First-principles data

When MgZn2In2O6 [Cm] is calculated with HSE06@PBE, the calculated band gap is 2.2 eV.